DFT results

* In3Mg (Pm-3m), Cd(Mg), 1 in 8: PBE substitution energy 0.27 eV
* AlGaP2 (P-4m2), Hg(Ga), 1 in 8: LDA (remark: doubtful) substitution energy 1.87 eV
* Pb3S2Se (I4/mmm), Cl(Se), 1 in 5: MACE-MPA-0 (machine-learned potential) substitution energy -0.56 eV
* O1-NiO2 (P-3m1), Cu substituting for Ni, under -0.5% of biaxial strain in the (0001) plane, 1 in 9: PBE+D3(BJ) (remark: doubtful) substitution energy 2.16 eV
* cubic KO3Ta, Nb(Ta), 1 in 8: PBE (remark: doubtful: it includes the strain energy of another functional's geometry) substitution energy 0.55 eV
* Ga3Al2As4Sb (Cm), Si substituting for As (site 2 of 4), 1 in 12: PET-OMAD-S+D3(BJ) (machine-learned potential) substitution energy 1.11 eV
* PbSi5Ge6 (P3m1), As substituting for Ge (site 2 of 6), 1 in 18: LAK (remark: doubtful: it includes the strain energy of another functional's geometry) substitution energy 0.74 eV
* AlC2InSc6 (P4/mmm), W(Sc) (site 3 of 3), 1 in 18: PBE (remark: doubtful: it includes the strain energy of another functional's geometry) substitution energy 1.71 eV
* alpha-Si3N4 (P31c), S substituting for N (site 3 of 4), 1 in 16: SevenNet-0+D3(BJ) (machine-learned potential) substitution energy 3.20 eV
* Ir7Pt (Cmmm), Ga substituting for Pt, 1 in 4: SevenNet-l3i5 (machine-learned potential) substitution energy -0.99 eV
* α-NaAlO2 (R-3m), Ga substituting for Al, 1 in 16: r2SCAN+D3(BJ) substitution energy 3.10 eV
* Cr2P3W (P-6m2), Pb(Cr), 1 in 8: PBEsol substitution energy 6.38 eV
* MgO3Zn2 (P3m1), Y(Mg), under +0.75% of biaxial strain in the (0001) plane ({111} on the underlying cubic axes), 1 in 4: MACE-MPA-0 (machine-learned potential) substitution energy -0.28 eV
* CHf4N3 (Pm-3m), O(N), 1 in 12: MACE-MPA-0 (machine-learned potential) substitution energy -1.33 eV
* C15 HfV2 (Fd-3m), Ta substituting for V, 1 in 16: r2SCAN substitution energy -0.27 eV
* Mg4O8SiSn (F-43m), Cd(Mg), 1 in 8: PBEsol+D3(BJ) (remark: doubtful: it includes the strain energy of another functional's geometry) substitution energy 4.20 eV
* CeZrNi4 (F-43m), V substituting for Zr, 1 in 4: PBEsol substitution energy 0.85 eV
* Cd3S2Se (P3m1), Ga(Cd) (site 5 of 6), 1 in 18: PBE substitution energy 0.68 eV
* Na2Te (Pnma), As(Te), 1 in 8: PBE substitution energy 2.35 eV
* Al2GaInO6 (R3), Si(Ga), 1 in 4: PET-OMat-S (machine-learned potential) substitution energy -0.82 eV
* AlIn2Sb3 (P3m1), Cd(In) (site 4 of 4), 1 in 12: PBE (remark: doubtful: it includes the strain energy of another functional's geometry) substitution energy 0.37 eV
* CdMgO6Zn4 (P1), Al(Zn) (site 4 of 4), 1 in 8: PBEsol substitution energy -2.73 eV
* Cd5S2SeTe2 (Cm), As(Te) (site 2 of 2), 1 in 6: r2SCAN+rVV10 (remark: doubtful: it includes the strain energy of another functional's geometry) substitution energy 1.30 eV
* Ag3AsSe4 (I-42m), Cd substituting for Ag (site 1 of 2), 1 in 12: PBE (remark: doubtful: it includes the strain energy of another functional's geometry) substitution energy -0.88 eV
* GeSiO4 (Cmmm), Cl substituting for O (next to 2 Ge and 1 Si), 1 in 16: PBE+D3(BJ) (remark: doubtful: it includes the strain energy of another functional's geometry) substitution energy 6.90 eV
* B2 NiAl (Pm-3m), Sn substituting for Al, 1 in 16: PET-OMAD-S (machine-learned potential) substitution energy 1.38 eV
* CN5Zr6 (P2/m), P(N) (site 3 of 3), 1 in 10: LDA (remark: doubtful: it includes the strain energy of another functional's geometry) substitution energy 3.63 eV
* ScGaAlInO6 (R3), Zr substituting for Sc, 1 in 4: r2SCAN (remark: doubtful) substitution energy 2.12 eV
* GeSi7 (Amm2), Ga substituting for Ge, 1 in 4: PBEsol (remark: doubtful) substitution energy 0.65 eV
* CoNiSi4 (R-3m), Au(Ni), 1 in 4: LDA (remark: doubtful: it includes the strain energy of another functional's geometry) substitution energy 2.43 eV
* MgZnO2 (P3m1), Fe substituting for Zn (site 1 of 2), 1 in 8: PBE (remark: doubtful: it includes the strain energy of another functional's geometry) substitution energy 1.39 eV
* AlN (Fm-3m), Ga(Al), 1 in 16: PBE (remark: doubtful: it includes the strain energy of another functional's geometry) substitution energy 2.88 eV